Calculated properties

Formula; Symmetry; System; Theory; Calculated band gap [eV]
SrCa₂PbTe₄; No. 10; -; HSE06; 2.71
FeNb₂S₆; No. 8; Cm ordering, 56% unlike pairs; HSE06+D3(BJ); 0.00